First-principles data

Co2PtNi8 (space group C2/m)
functional: HSE06
remark: doubtful: it includes the strain energy of another functional's geometry
ΔHf: -0.1 eV atom⁻¹

scheelite-type YVO4, point defect Bi_Y, 25% Bi
functional: HSE06
computed widest band gap in the vicinity of the Fermi level: 3.953 eV
computed HOMO-LUMO energy gap ΔEHL: 3.953 eV
measured: undoped YVO4 (I41/amd): band gap 3.7 eV (phosphor host, Eu activated)

ZrCr2Al4 (space group I4/mmm), (101) face, 7.9 Å film
functional: PBEsol
E_surf: 1.8 J/m^2

Ru2AlSi (space group P4/mmm)
functional: PBEsol
B0: 248 GPa

Sc5Co4Ga (space group P4/mmm), (110) surface, 4.4 Å film
functional: HSEsol
remark: doubtful
workfunction: 3.4 eV

triclinic La2W2O9, point defect Rh_W (6-fold site), 1 in 4
functional: DD-r²SCANH
computed widest band gap in the vicinity of the Fermi level: 2.783 eV
computed HOMO-LUMO energy gap ΔEHL: 2.783 eV
total spin moment ms of the cell: 3 Bohr magnetons
largest local spin magnetic moment μ_spin: 1.196 Bohr magnetons

TiMo2S5Se (space group Cm), 2D sheet, 2 layers
functional: r2SCAN
remark: doubtful
valence band maximum below the vacuum level: 6.1 eV

BaMgPdAl (space group R3m), Ge substituting for Al, 1 in 8
functional: r2SCAN
electronic DOS in a window of about ±0.4 eV centered on the Fermi energy: 0.657 states/eV per atom

Hf2MoPd (space group P4/mmm), point defect Pb_Mo, 1 in 8
functional: r²SCAN+SOC
electronic DOS in a window of about ±0.4 eV centered on the Fermi energy: 0.655 states/eV per atom

Na2TlAs (space group P21/m)
functional: evGW@r²SCAN
computed widest band gap in the vicinity of the Fermi level: 0.438 eV
computed HOMO-LUMO energy gap ΔEHL: 0.438 eV

Sr2Ag2PBi (space group P3m1), (11-20) surface, 9.3 Å film
functional: PBEsol
computed band-gap energy: 0.6 eV

Nb2WS5Se (space group Cm)
functional: r2SCAN
electronic DOS in a window of about ±0.2 eV centered on the Fermi energy: 0.604 states/eV per atom